Simulation summary

HfO2 [Pca21], missing O atom (V_{O}), charge-state-specific ground-state geometry; HSE06 (remark: not checked against measurements); change in charged-state formation energy at E_F = VBM, q = +2, hydrostatic ΔV/V = -1.5%: 11 meV; change in charged-state formation energy at E_F = VBM, q = +2, hydrostatic ΔV/V = +1.5%: -29 meV; formation enthalpy change of the defect in charge state +2 with -2% equibiaxial strain in the (001) plane, Fermi energy at the valence-band edge: 134 meV; formation enthalpy change of the defect in charge state +2 with +2% equibiaxial strain in the (001) plane, Fermi energy at the valence-band edge: -200 meV; strain-induced shift in formation energy for charge state q = +2 with E_F at the valence band maximum, uniaxial stress along [100], ε = -1%: 15 meV; strain-induced shift in formation energy for charge state q = +2 with E_F at the valence band maximum, uniaxial stress along [100], ε = +1%: -30 meV